Calculated properties

According to PBE0+SOC, InGa4Al2Sb7 [R3m] has a calculated smallest direct gap of 1.100 eV.

At the PET-OMat-S (machine-learned potential) level, GeLa2Ni2Si [No. 187] shows a volume of 21 Å³ per atom.